DFT results

Q: What does r2SCAN + T-matrix and Boltzmann transport give for a C_O center in monoclinic gallium oxide (O(3-fold) site, two fourfold-coordinated Ga neighbours, -1 charge state, 1 unpaired spin(s), no phonon scattering by free carriers, 1×10^20 defects per cm³, orientation-averaged) (remark: this method missed its lab check on dopants that give free carriers; leaves out scattering by the defect's spin or reorientation)?
A: The lattice thermal conductivity at 300 K (with only the defect's mass change) is 18.7 W/(m K).

Q: What does optB88-vdW on rev-vdW-DF2 geometries give for an ordered monolayer of the phosphonic acid C6H7O3P (R-PO(OH)2 → RPO3H* + ½ H2, R = phenyl) on adsorbate-free Ir(111) surface (remark: not checked against measurements; a thicker slab probably binds a little more strongly; a small difference, which magnifies errors)?
A: The reaction energy per added molecule (on going from 3.93 to 4.49 per nm², negative if favourable) is -1.3 eV and the reaction energy per added molecule (on going from 4.49 to 5.24 per nm², negative if favourable) is -1.4 eV.

Task: estimate the r2SCAN+rVV10 result for wurtzite AlN co-doped with Ca (8.33% of cation sites) and Ti (8.33% of cation sites) ((0001) layer under equibiaxial strain of -3%, one Al40Ca4Ti4N48 special quasi-random cell, domain-wall-free polarity inversion through the h-BN-like layered structure).
Answer: mean travel of the anions relative to the cations 1.282 Å and effective charge of an anion over its travel -2.92 e

Task: estimate the r2SCAN+rVV10 result for acetylacetone (enol) adsorbed on hydroxylated α-Al2O3(1-102), with 4.1 terminal OH and 4.1 bridging OH per nm² (coverage 0.82 per nm², intact) (remark: at best metastable, as a reacted form is lower in r2SCAN+rVV10).
Answer: deformation energy of the surface 0.48 eV, deformation energy of the adsorbate 0.57 eV, interaction energy of the deformed adsorbate and surface -2.85 eV and nonlocal dispersion term of the adsorption energy -0.47 eV